oxidative-addition channel of the gas-phase Rh(acac)(CO) + NH₃ reaction leading to RhH(acac)(NH₂)(CO), acac: acetylacetonate / r2SCAN-D4//ωB97X-D3(BJ) (remark: the same calculation in ωB97M-V missed its lab check on transition metals' reaction enthalpies; a species has a lower, rearranged form) / ΔH_rxn at 298 K: -63.0 kJ/mol
the gas-phase abstraction MoF6 + H → MoF5 + HF / PBE0-D3(BJ)//ωB97X-D3(BJ) (remark: the same calculation in ωB97M-V missed its lab check on transition metals' reaction enthalpies) / ΔH_rxn at 298 K: -196.6 kJ/mol
the gas-phase reaction Al(iPr-amd)(CH3)2 → Al(CH3CH(CH2)NC(CH3)NCH(CH3)CH3)(CH3) + CH4, iPr-amd: N,N'-diisopropylacetamidinate / ωB97M-V//PBE0-D3(BJ) (remark: not checked against measurements) / enthalpy of reaction at 298 K: 134.2 kJ/mol
gas-phase reaction HN(CH3)2 + Si(O)(OSiH3)3 → CH3NHCH2 + Si(OH)(OSiH3)3, second reactant: a molecular model of a non-bridging oxygen, which is an Si-O radical; surface modeled: silica / r2SCAN-D4//ωB97X-D3(BJ) (remark: not checked against measurements) / ΔH_rxn at 298 K: -124.8 kJ/mol
gas-phase reaction BiH2(OiPr) → BiH + iPrOH / r2SCAN-D4//PBE0-D3(BJ) (remark: not checked against measurements; spin-orbit coupling is treated only roughly) / enthalpy of reaction at 298 K: 3.1 kJ/mol
the gas-phase reaction Te(vinyl)2 → TeH(vinyl) + C2H2 / PBE0-D3(BJ) (remark: not checked against measurements) / enthalpy of reaction at 298 K: 169.5 kJ/mol / reaction entropy ΔS_r (298 K, 1 bar): 150 J/(mol K)
gas-phase reaction CF2CCHC(CF2)OH → CF2CCCCF2 + H2O / PBE0-D3(BJ) (remark: not checked against measurements) / enthalpy of reaction at 298 K: 131.9 kJ/mol / reaction entropy ΔS at T = 298 K and p = 1 bar: 156 J/(mol K)
gas-phase reaction AlH(CH3)Br → Al(CH3) + HBr / ωB97M(2)//PBE0-D3(BJ) (remark: the same calculation in ωB97M-V missed its lab check) / enthalpy of reaction at 298 K: 270.0 kJ/mol
the gas-phase reaction SiHBr3 → SiHBr2 + Br / rev-vdW-DF2//PBE0-D3(BJ) (remark: not checked against measurements) / enthalpy of reaction at 298 K: 360.4 kJ/mol
gas-phase reaction SiH2(NMe2)2 + H2O → SiH2(NMe2)(OH) + HNMe2 / ωB97M-V//PBE0-D3(BJ) (remark: not checked against measurements) / enthalpy of reaction at 298 K: -36.6 kJ/mol / free energy change ΔG for the reaction at 298 K, 1 bar: -45 kJ/mol / free energy change ΔG for the reaction at 500 K, 1 bar: -52 kJ/mol / free energy change ΔG for the reaction at 700 K, 1 bar: -58 kJ/mol
metathesis reaction Pt(CH₃)₂(CO)₂ + AlCl₃ → Pt(CH₃)Cl(CO)₂ + Al(CH₃)Cl₂ in the gas phase / PW6B95-D3(BJ)//ωB97X-D3(BJ) (remark: not checked against measurements) / ΔH_rxn at 298 K: 34.7 kJ/mol
the gas-phase reaction Zn(C2H5)(dmap) → ZnH(C2H5) + CH3N(CH3)CH2C(CH3)O, dmap: 1-dimethylamino-2-propoxide / ωB97M-V//PBE0-D3(BJ) (remark: not checked against measurements) / enthalpy of reaction at 298 K: 145.1 kJ/mol
the gas-phase silylation YCl3 + SiH4 → Y(SiH3)Cl2 + HCl / PBE0-D3(BJ)//ωB97X-D3(BJ) (remark: not checked against measurements) / ΔH_rxn at 298 K: 218.8 kJ/mol
gas-phase reaction MoH2Cp2 + B(OH)(OSiH3)2 → MoH(OB(OSiH3)2)Cp2 + H2, second reactant: a molecular model of boron's hydroxyl; surface modeled: silica / ωB97M-V//ωB97X-D3(BJ) (remark: not checked against measurements) / ΔH_rxn at 298 K: 5.9 kJ/mol / reaction free energy ΔG at 100 °C and 1 bar: 31.1 kJ/mol / reaction free energy ΔG at 200 °C and 1 bar: 38.4 kJ/mol / reaction free energy ΔG at 300 °C and 1 bar: 45.6 kJ/mol / reaction free energy ΔG at 400 °C and 1 bar: 52.6 kJ/mol
the gas-phase reaction Ir(acac)3 → Ir(acac)2(CH3) + CH3C(O)CHCO, acac: acetylacetonate / r2SCAN-D4//PBE0-D3(BJ) (remark: not checked against measurements) / enthalpy of reaction at 298 K: 224.9 kJ/mol
the gas-phase reaction AlH3 → AlH + H2 / ωB97M-V//PBE0-D3(BJ) (remark: not checked against measurements) / enthalpy of reaction at 298 K: 120.3 kJ/mol / free energy change ΔG for the reaction at 298 K, 1 bar: 87 kJ/mol / free energy change ΔG for the reaction at 500 K, 1 bar: 64 kJ/mol / free energy change ΔG for the reaction at 700 K, 1 bar: 41 kJ/mol
gas-phase reaction Sn(OiPr)4 + NH3 → Sn(NH2)(OiPr)3 + iPrOH / ωB97M-V//PBE0-D3(BJ) (remark: not checked against measurements) / enthalpy of reaction at 298 K: 33.3 kJ/mol / free energy change ΔG for the reaction at 298 K, 1 bar: 12 kJ/mol / free energy change ΔG for the reaction at 500 K, 1 bar: -5 kJ/mol / free energy change ΔG for the reaction at 700 K, 1 bar: -22 kJ/mol
metathesis reaction CuCl + Al(C₂H₅)₃ → Cu(C₂H₅) + Al(C₂H₅)₂Cl in the gas phase / CCSD(T)//ωB97X-D3(BJ) (remark: not checked against measurements) / ΔH_rxn at 298 K: -37.9 kJ/mol
oxygen atom transfer between MoOCl₃ and CO to give MoCl₃ and CO₂ in the gas phase / CCSD(T)//ωB97X-D3(BJ) (remark: the same calculation in ωB97M-V missed its lab check on transition metals' reaction enthalpies) / ΔH_rxn at 298 K: 67.2 kJ/mol
gas-phase reaction BH2OC(CH3)(CHC(CH3)(O)) → BHOC(CH3)(CHC(CH3)(O)) + H / ωB97M(2)//PBE0-D3(BJ) (remark: not checked against measurements) / enthalpy of reaction at 298 K: 250.8 kJ/mol
gas-phase reaction CH3CH(OH)CH2NCH2 → CH2CHCH2NCH2 + H2O / r2SCAN-D4//PBE0-D3(BJ) (remark: not checked against measurements) / enthalpy of reaction at 298 K: 75.7 kJ/mol
gas-phase reaction Ti(nPr)4 → TiH(nPr)3 + propene / ωB97M-V//PBE0-D3(BJ) (remark: not checked against measurements) / enthalpy of reaction at 298 K: 118.4 kJ/mol / free energy change ΔG for the reaction at 298 K, 1 bar: 68 kJ/mol / free energy change ΔG for the reaction at 500 K, 1 bar: 32 kJ/mol / free energy change ΔG for the reaction at 700 K, 1 bar: -4 kJ/mol
the gas-phase reaction SiBr3N(CH3)2 → CH3NCH2 + SiHBr3 / rev-vdW-DF2//PBE0-D3(BJ) (remark: not checked against measurements) / enthalpy of reaction at 298 K: 153.0 kJ/mol
gas-phase reaction Al(OtBu)3 + H2O → Al(OH)(OtBu)2 + tBuOH / r2SCAN-D4//PBE0-D3(BJ) (remark: not checked against measurements) / enthalpy of reaction at 298 K: 3.1 kJ/mol
the gas-phase oxidative addition Ir(C2H4)(acac) + Si2H6 → Ir(C2H4)(SiH3)2(acac), acac: acetylacetonate / PW6B95-D3(BJ)//ωB97X-D3(BJ) (remark: the same calculation in ωB97M-V missed its lab check on transition metals' reaction enthalpies; the bond is only partly broken in the product) / ΔH_rxn at 298 K: -269.3 kJ/mol
gas-phase reaction WOBr → WO + Br / r2SCAN-D4//PBE0-D3(BJ) (remark: not checked against measurements; spin-orbit coupling is treated only roughly; a ground state's spin is unsure) / enthalpy of reaction at 298 K: 423.7 kJ/mol
gas-phase NH₃ activation by Pt(CH₃)₂ through oxidative addition to yield PtH(CH₃)₂(NH₂) / r2SCAN-D4//ωB97X-D3(BJ) (remark: the same calculation in ωB97M-V missed its lab check on transition metals' reaction enthalpies; a species has a lower, rearranged form) / ΔH_rxn at 298 K: 0.1 kJ/mol
gas-phase reaction AlH2F → AlH2 + F / optB88-vdW//PBE0-D3(BJ) (remark: not checked against measurements) / enthalpy of reaction at 298 K: 664.5 kJ/mol
gas-phase SiH₄ activation by CuCl through oxidative addition to yield CuH(SiH₃)Cl / ωB97M-V//ωB97X-D3(BJ) (remark: this method missed its lab check on transition metals' reaction enthalpies; a species has a lower, rearranged form; a species is a high-lying triplet, not what would really form) / ΔH_rxn at 298 K: 210.6 kJ/mol / reaction free energy ΔG at 100 °C and 1 bar: 242.4 kJ/mol / reaction free energy ΔG at 200 °C and 1 bar: 251.2 kJ/mol / reaction free energy ΔG at 300 °C and 1 bar: 259.6 kJ/mol / reaction free energy ΔG at 400 °C and 1 bar: 267.9 kJ/mol
the gas-phase reaction AlCpCl2 → AlCl2 + Cp / ωB97M-V//PBE0-D3(BJ) (remark: not checked against measurements) / enthalpy of reaction at 298 K: 347.5 kJ/mol
gas-phase reaction Si(CH3)3(N(CH3)2) + Si(NH2)(OSiH3)3 → Si(CH3)3(NH2) + Si(OSiH3)3(N(CH3)2), second reactant: a molecular model of an amino group on oxide; surface modeled: silicon oxynitride / PBE0-D3(BJ)//ωB97X-D3(BJ) (remark: not checked against measurements) / ΔH_rxn at 298 K: -3.7 kJ/mol
gas-phase reaction CrCp2 + HF → CrCpF + CpH / r2SCAN-D4//PBE0-D3(BJ) (remark: not checked against measurements; a ground state's spin is unsure) / enthalpy of reaction at 298 K: 70.3 kJ/mol